Calculated properties

orthorhombic GeS (Pnma), -2.4% biaxial strain in the (100) plane by GLLB-SC -> conduction-band effective mass 0.26 m_e
AgC2KMo2 (P-6m2), +0.75% uniaxial strain along [0001] by SevenNet-l3i5 (machine-learned potential) -> strain energy 0.410 meV/atom, σ (uniaxial, tension positive) 1.078 GPa
Ca2O6PbSn (C2/m) by MACE-MPA-0 (machine-learned potential) (remark: without LO-TO splitting) -> ω_max(Γ) 651 cm⁻¹
ordered Ge0.25Si0.75O2 (Fmm2) by r2SCAN -> calculated E_g (direct) 5.535 eV
MoWP2I2 (P-6m2), at 2 GPa by PBE+D3(BJ) -> N(E) within ~0.2 eV of E_F 0.623 states/eV per atom
AlB2P2Sb (P3m1), at 2.5 GPa by PBE -> cell volume per atom 16.6 Å³ per atom
YAgO2 (P63/mmc) by PBE -> static k value 11.0
Al3Ga2InSb6 (Pm) by PBEsol -> calculated E_gap 0.56 eV